Calculated properties

When a missing Al atom complexed with C substituting for N (v_Al–C_N) in AlN (total magnetic moment 1 μB for q = +3 and 0 μB for q = +2) is calculated with HSE (remark: it has rearranged away from the named sites; the same atoms are lower as another defect; an unsure charge correction; such values missed their lab check), the relaxation energy (charge +3, from the geometry of charge +2) is 0.86 eV, the Huang Rhys factor (charge +3, from the geometry of charge +2) is 19, the effective phonon energy (charge +3, along the +3/+2 configuration coordinate) is 38 meV, the relaxation energy (charge +2, from the geometry of charge +3) is 1.21 eV, the Huang Rhys factor (charge +2, from the geometry of charge +3) is 23 and the effective phonon energy (charge +2, along the +3/+2 configuration coordinate) is 48 meV.
When a 2-atom Mg cluster on the bare m-HfO₂(1̄11) surface (minimum-energy configuration found, non-reacted with the surface) is calculated with rev-vdW-DF2 (remark: the same calculation in r2SCAN+rVV10 missed its lab check), the energy per atom relative to the bulk metal is 0.65 eV and the binding energy per atom against free atoms (positive if bound) is 0.72 eV.
When a gain peak (mostly the antisymmetric deformation of CH3 bonded to Si; the lower in wavenumber of 2 such) in the infrared difference spectrum (after less before, reacting groups only, field normal to the surface, 20 cm-1 line width) of the step S-H* + SiMe3(NMe2) → S-SiMe3* + HNMe2 on mixed adlayer of H₂S, SH and H on sphalerite-structure ZnS(110), formed by adsorbing one molecule per top-layer Zn and dissociating a third of the molecules (computational cell 1.2 nm² in area) is calculated with r2SCAN+rVV10 (remark: not checked against measurements; the product may have lower forms), the infrared intensity gained (per cell, as that of one line of the same height) is 3.8 km/mol.
When an O atom (bonded to 2 In and 1 Ga; 3.22 Å from the defect) at an O vacancy holding two H (charge 0; as two H on metals; the missing O was bonded to 2 In and 1 Zn; nearest metals Zn at 2.0 Å, In at 2.1 Å, Zn at 2.9 Å, In at 3.1 Å and Zn at 3.4 Å) in non-crystalline In–Ga–Zn oxide with [In]:[Ga]:[Zn] = 2:1:2 is calculated with HSE06 on r2SCAN geometries (remark: such values missed their lab check; a learned potential made the glass; includes a lasting rearrangement of the glass), the quadrupole coupling C_Q of ¹⁷O is 6.23 MHz.